DFT results

[HSE06] CaCO₃ (calcium carbonate) in R3m, No. 160: calculated smallest direct band-gap energy E_g,dir = 6.45 eV
[HSE06] tuite (tricalcium phosphate): calculated smallest direct band-gap energy E_g,dir = 7.48 eV
[HSE06] RaBa₂Cl₆ in Immm, No. 71: calculated smallest direct band-gap energy E_g,dir = 6.86 eV
[HSE06] HfS₂Br₂ in C2/m, No. 12: calculated smallest direct band-gap energy E_g,dir = 2.59 eV
[HSE06] KLaS₂ (potassium lanthanum sulfide) in R-3m, No. 166: calculated smallest direct band-gap energy E_g,dir = 3.81 eV
[r2SCAN] RbMn₂CuP₂ in I4/mmm, No. 139: calculated smallest direct band-gap energy E_g,dir = 0.94 eV
[HSE06] BiTeI (bismuth telluroiodide) in P3m1, No. 156: calculated smallest direct band-gap energy E_g,dir = 1.76 eV [lab value: BiTeI (P-3m1): band gap = 0.38 eV]
[HSE06] Mg₂CdF₆ in R-3, No. 148: calculated smallest direct band-gap energy E_g,dir = 7.03 eV
[HSE06] Tl₂Au₄Se₃ in Pmmn, No. 59: calculated smallest direct band-gap energy E_g,dir = 1.52 eV
[PBE] ZnSO₄ (zinc sulfate) in P3₁21, No. 152: calculated smallest direct band-gap energy E_g,dir = 4.53 eV
[HSEsol] Cs₂LuBr₅ in Pnma, No. 62: calculated smallest direct band-gap energy E_g,dir = 5.31 eV, density ρ = 4.66 g cm⁻³
[HSE06] K₂P₄O₁₁ in C2, No. 5: calculated smallest direct band-gap energy E_g,dir = 7.05 eV
[HSE06] KWOF₅ in I4mm, No. 107: calculated smallest direct band-gap energy E_g,dir = 6.12 eV
[HSE06] SrCa2UN4 in Fmm2: calculated smallest direct band-gap energy E_g,dir = 2.70 eV
[HSE06] Sr₂LuTaO₆ in I4/m, No. 87: calculated smallest direct band-gap energy E_g,dir = 5.49 eV
[HSE06] AgTaMo₂S₆ in Cm, No. 8: calculated smallest direct band-gap energy E_g,dir = 1.47 eV, density ρ = 5.62 g cm⁻³, energy above the convex hull of competing phases = -12 meV atom⁻¹
[HSE06] CsH (cesium hydride) in Cmme, No. 67: calculated smallest direct band-gap energy E_g,dir = 3.54 eV [lab value: CsH (Fm-3m): band gap = 4.4 eV (at zero pressure)]
[r2SCAN] Gd₂LuScS₆ in P2₁/c, No. 14: calculated smallest direct band-gap energy E_g,dir = 2.26 eV
[HSE06] RbIn(SeO₄)₂ in R-3, No. 148: calculated smallest direct band-gap energy E_g,dir = 5.24 eV, density ρ = 3.98 g cm⁻³, energy above the convex hull of competing phases = -39 meV atom⁻¹
[HSE06] KLaS₄ in I-42d, No. 122: calculated smallest direct band-gap energy E_g,dir = 3.24 eV
[HSE06] (ClO₂F)₂(Cl₂)(ClF₃)₂ in P-1, No. 2: calculated smallest direct band-gap energy E_g,dir = 3.05 eV
[HSE06] K₃Cu₂F₇ in Immm, No. 71: calculated smallest direct band-gap energy E_g,dir = 3.75 eV, density ρ = 3.53 g cm⁻³
[HSE06] Ra2LaNbO6 in C2/m: calculated smallest direct band-gap energy E_g,dir = 4.56 eV, density ρ = 7.81 g cm⁻³, energy above the convex hull of competing phases = -10 meV atom⁻¹
[r2SCAN] CsCu₂F₇ in P2/c, No. 13: calculated smallest direct band-gap energy E_g,dir = 1.55 eV
[HSE06] KY2SbTe2 in P-3m1: calculated smallest direct band-gap energy E_g,dir = 2.04 eV
[r2SCAN] VS in P63/mmc: calculated smallest direct band-gap energy E_g,dir = 1.25 eV
[HSE06] Cs₃LaBi₂ in Ibam, No. 72: calculated smallest direct band-gap energy E_g,dir = 0.98 eV
[HSEsol] LiIn3P2Te2 in P-4m2: calculated smallest direct band-gap energy E_g,dir = 1.52 eV, density ρ = 4.93 g cm⁻³, energy above the convex hull of competing phases = 19 meV atom⁻¹
[PBE] Lu₂O₃ (lutetium oxide) in R-3c, No. 167: calculated smallest direct band-gap energy E_g,dir = 4.05 eV [lab value: Lu2O3 (Ia-3): band gap = 5.5 eV]
[r2SCAN] Cs3GdCu2S4 in R-3m: calculated smallest direct band-gap energy E_g,dir = 0.61 eV
[r2SCAN] NaAlTiO₄ in P2₁/m, No. 11, spin-unpolarized: calculated smallest direct band-gap energy E_g,dir = 3.39 eV
[HSE06] Li₃SbO₄ (lithium orthoantimonate) in C2/c, No. 15: calculated smallest direct band-gap energy E_g,dir = 4.85 eV